compound & case & functional & remark & surface energy (mean of both faces) [J m⁻²] & energy relative to the bulk cubic (fluorite, Fm-3m) phase [meV per cation] & magnitude of the vacuum-level offset between the two faces [eV] \\
\hline
free-standing (110)-cut slab of CaF₂-type CeO$_2$ (Fm-3m) containing 8 cation planes & relaxed in-plane lattice parameters, as-cut surface areas, clean surfaces & r²SCAN on r²SCAN+rVV10 geometries & not checked against measurements & 1.18 & 383.9 & 0.00 \\